ordered GeSe0.25S0.75 (space group P-1, triclinic), Ge-site Al, ordered-alloy cell, site 2i, S coordination number 3, mean interatomic distance to these S atoms 2.44 Å by r2SCAN+rVV10 => nearest-neighbor Al-S distance (charge state +1) 2.25 Å, off-center displacement of Al (charge state +1) 0.70 Å, nearest-neighbor Al-S distance (charge state 0) 2.33 Å, off-center displacement of Al (charge state 0) 0.27 Å, nearest-neighbor Al-S distance (charge state -1) 2.36 Å, off-center displacement of Al (charge state -1) 0.15 Å